Computed values

Within r²SCAN+rVV10, a surface N atom (bonded to H and Si, and to Sn of the adsorbate; accepting an H bond from N, donating an H bond to N; level with the adsorbate-free surface's top heavy atom) beside the adsorbed product of the step N-H* + Sn(NMe2)4 → N-Sn(NMe2)3* + HNMe2 on β-Si3N4(0001) (6.0 NH2/nm², 6.0 NH/nm²) (surface coverage 0.67 nm⁻²) (remark: the product may have lower forms) is found to have a N-H bond distance of 1.02 angstrom, a N-Si bond distance of 1.73 angstrom, a N–Sn bond length to the adsorbate of 2.01 angstrom, a H···A distance as acceptor A in N–H···A of 2.29 angstrom and a r(H···N) as hydrogen-bond donor of 2.01 angstrom.